Simulation summary

DFT-r2SCAN run on ScNi4Al (P-6m2) finished: magnetic moment per atom = 0.00 μ_B/atom
DFT-r2SCAN run on Sr2ZnO3 (P42/mcm) finished: magnetic moment per atom = 0.00 μ_B/atom
DFT-r2SCAN run on Co2O(PO4) (I41/amd) finished: magnetic moment per atom = 0.00 μ_B/atom
DFT-PBE run on MnFe6PtN2 (P4/mmm) finished: magnetic moment per atom = 1.84 μ_B/atom
DFT-r2SCAN run on Cs2RbMoO3F3 (R3m) finished: magnetic moment per atom = 0.00 μ_B/atom
DFT-r2SCAN run on MnO (I-4m2) finished: magnetic moment per atom = 0.00 μ_B/atom
DFT-r2SCAN run on Mn4AsP3 (P-6m2) finished: magnetic moment per atom = 0.00 μ_B/atom
DFT-r2SCAN run on BaMn2O3 (Immm) finished: magnetic moment per atom = 0.00 μ_B/atom
DFT-r2SCAN run on MnRh (Pm-3m) (remark: the magnetic order is undecided) finished: magnetic moment per atom = 0.00 μ_B/atom
DFT-r2SCAN run on BaGdFe2O5 (P4/mmm) finished: magnetic moment per atom = 0.00 μ_B/atom
DFT-r2SCAN run on TiCo3 (Fm-3m) finished: magnetic moment per atom = 1.14 μ_B/atom
DFT-r2SCAN run on Mn6Co4Ga2Al3 (I4/mmm) (remark: the magnetic order is undecided) finished: magnetic moment per atom = 0.27 μ_B/atom
DFT-r2SCAN run on MnFe4Co5 (P4/mmm) finished: magnetic moment per atom = 2.38 μ_B/atom
DFT-r2SCAN run on NaMn2AlO4 (I-42m) finished: magnetic moment per atom = 0.00 μ_B/atom
DFT-r2SCAN run on HfRuP (P-62m) finished: magnetic moment per atom = 0.00 μ_B/atom
DFT-r2SCAN run on Li2BaCl4 (I422) finished: magnetic moment per atom = 0.00 μ_B/atom